Simulation summary

We ran MN15-L on VPt3 [Pm-3m] (-2% uniaxial strain along [111]) and found that its average DOS within approximately ±0.2 eV of the Fermi level is 0.999 states/eV per atom, its DOS spin polarization near E_F is 67.83 % and its maximum local spin moment is 2.032 μ_B. In experiments on unstrained VPt3 (phase not stated), the ordered moment is 1 μB (for V, 1.7 K, atomically ordered).
When tin monoarsenide [#194] is calculated with r²SCAN, the average DOS within approximately ±0.2 eV of the Fermi level is 0.244 states/eV per atom, the intraband plasma frequency ω_p (isotropic average) is 5.731 eV, the in-plane Drude plasma frequency is 5.029 eV, the c-axis Drude plasma frequency is 6.926 eV, the bulk resistivity × MFP, directional mean is 17.56 10⁻¹⁶ Ω m² and the basal-plane ρλ is 21.89 10⁻¹⁶ Ω m².
When YCd2Si2 [#139] is calculated with MS1, the average DOS within approximately ±0.2 eV of the Fermi level is 0.265 states/eV per atom.
We ran WC on PdCa3Ba [#221] (remark: doubtful) and found that its average DOS within approximately ±0.2 eV of the Fermi level is 0.729 states/eV per atom.
When Zn2GeSiSb4 [#121] is calculated with optB88-vdW, the average DOS within approximately ±0.2 eV of the Fermi level is 0.106 states/eV per atom.
We ran LDA on NaO3 [P21] (+1% uniaxial strain along [001]) and found that its average DOS within approximately ±0.2 eV of the Fermi level is 1.129 states/eV per atom.
We ran HSE on Zn2Ni2La4BC [#139] and found that its average DOS within approximately ±0.2 eV of the Fermi level is 0.584 states/eV per atom.
When ZnRuHf2 [#225] is calculated with r2SCAN+D3(BJ)+SOC, the average DOS within approximately ±0.2 eV of the Fermi level is 0.492 states/eV per atom and the average v_F is 3.898 10⁵ m/s.
We ran SOGGA on Pt2Nb3Ta3 [#25] and found that its average DOS within approximately ±0.2 eV of the Fermi level is 1.168 states/eV per atom.
When cubic FeBaO3 ((111) biaxial strain, ε = +2.4%) is calculated with r2SCAN+SOC, the average DOS within approximately ±0.2 eV of the Fermi level is 0.160 states/eV per atom, the maximum local spin moment is 3.491 μ_B and the highest atom-resolved orbital moment m_L in absolute value is 0.015 μ_B.
When Ga5Rh4Ru [#123] is calculated with HSEsol, the average DOS within approximately ±0.2 eV of the Fermi level is 0.181 states/eV per atom.
We ran r2SCAN-L on Mg4NiRh [Cmmm] (-2% biaxial strain in the (010) plane) and found that its average DOS within approximately ±0.2 eV of the Fermi level is 0.396 states/eV per atom, its E_strained − E_unstrained is 6.451 meV/atom and its average in-plane stress (tensile positive) is -2.840 GPa.
When AlMn3V2 [#65] is calculated with TM (remark: doubtful), the average DOS within approximately ±0.2 eV of the Fermi level is 0.541 states/eV per atom, the DOS spin polarization near E_F is -22.52 % and the maximum local spin moment is 2.126 μ_B.
We ran BEEF-vdW on Ti2SeS [#74] (remark: doubtful: it relaxed to a cell whose proportions differ from the given one's by over 8%) and found that its average DOS within approximately ±0.2 eV of the Fermi level is 0.747 states/eV per atom.
We ran N12 on In5N4As [I-4m2] and found that its average DOS within approximately ±0.2 eV of the Fermi level is 0.144 states/eV per atom.
When WC [Fm-3m] is calculated with r²SCAN, the average DOS within approximately ±0.2 eV of the Fermi level is 0.511 states/eV per atom.
We ran r²SCAN on ZnRh2Ba2 [#166] (-2.4% (0001) biaxial strain, out-of-plane dimension fixed) (remark: doubtful) and found that its average DOS within approximately ±0.2 eV of the Fermi level is 0.702 states/eV per atom.
We ran HISS on ZnPt4 [#87] and found that its average DOS within approximately ±0.2 eV of the Fermi level is 0.467 states/eV per atom, its Hill shear modulus is 64.98 GPa, its VRH-averaged elastic modulus E is 178.7 GPa, its stiffness matrix element C11 is 296.8 GPa, its stiffness matrix element C12 is 200.4 GPa and its stiffness matrix element C13 is 209.7 GPa.
We ran r²SCAN on ZnMn2Sc3 [#123] and found that its average DOS within approximately ±0.2 eV of the Fermi level is 0.951 states/eV per atom, its DOS spin polarization near E_F is -32.54 % and its maximum local spin moment is 3.960 μ_B.
When Y2RuCoZn [Imm2] is calculated with r2SCAN+rVV10, the average DOS within approximately ±0.2 eV of the Fermi level is 0.697 states/eV per atom.
When 1T-vanadium(IV) sulfide (strained +1.12% in shear between [11-20] and [0001]) is calculated with r²SCAN, the average DOS within approximately ±0.2 eV of the Fermi level is 0.337 states/eV per atom, the average v_F is 1.502 10⁵ m/s, the DOS spin polarization near E_F is 69.44 % and the maximum local spin moment is 1.093 μ_B.
When WMoGe4 [#65] is calculated with LAK, the average DOS within approximately ±0.2 eV of the Fermi level is 0.123 states/eV per atom.
When Sn2S2SeTe [#156] (uniaxial [1-100] strain of +1%, laterally clamped) is calculated with vdW-DF-cx, the average DOS within approximately ±0.2 eV of the Fermi level is 0.245 states/eV per atom, the E_strained − E_unstrained is 0.560 meV/atom and the tension-positive uniaxial stress is 0.782 GPa.
When AuV2Ti [#216] is calculated with r²SCAN, the average DOS within approximately ±0.2 eV of the Fermi level is 1.208 states/eV per atom, the average v_F is 2.192 10⁵ m/s, the intraband plasma frequency ω_p (isotropic average) is 3.636 eV and the bulk resistivity × MFP, directional mean is 9.229 10⁻¹⁶ Ω m².
When GaNi2Mg [#194] is calculated with r²SCAN, the average DOS within approximately ±0.2 eV of the Fermi level is 0.518 states/eV per atom.
We ran r²SCAN on NbCo3Al2 [P4/mmm] (at 20 GPa) and found that its average DOS within approximately ±0.2 eV of the Fermi level is 0.412 states/eV per atom.
We ran HSE on Al2CuNiPt2Ti2 [#115] (at a pressure of 10 GPa) and found that its average DOS within approximately ±0.2 eV of the Fermi level is 0.367 states/eV per atom.
When PdCu4 [I4/m] (+2.25% uniaxial strain along [001]) is calculated with r2SCAN+SOC, the average DOS within approximately ±0.2 eV of the Fermi level is 0.309 states/eV per atom, the E_strained − E_unstrained is 1.535 meV/atom and the tension-positive uniaxial stress is 1.860 GPa.
When GaZnTi2 [#139] (keeping the Ti2ZnSn lattice) is calculated with HSE12, the average DOS within approximately ±0.2 eV of the Fermi level is 0.604 states/eV per atom and the average v_F is 4.850 10⁵ m/s.
We ran HSE on AgWTaTi [#99] (keeping the TiTaWRu lattice) and found that its average DOS within approximately ±0.2 eV of the Fermi level is 0.789 states/eV per atom and its average v_F is 4.056 10⁵ m/s.
When RuSc2Mg3 [#123] is calculated with LDA, the average DOS within approximately ±0.2 eV of the Fermi level is 0.456 states/eV per atom.
When AuRuHfMg [#216] is calculated with rSCAN, the average DOS within approximately ±0.2 eV of the Fermi level is 0.530 states/eV per atom and the average v_F is 5.674 10⁵ m/s.